3C-carborundum (F-43m), germanium dopant on a silicon site (GeSi), with 1 × 10²⁰ cm⁻³ of charge-neutral defects by PBEsol (partly with r²SCAN force constants) + T-matrix and Boltzmann transport (remark: the same calculation in r2SCAN missed its lab check; may not be converged in the phonon mesh) => lattice thermal conductivity at 300 K (with only the defect's mass change) 250 W/(m K), lattice thermal conductivity at 300 K (with only the defect's force-constant change) 456 W/(m K)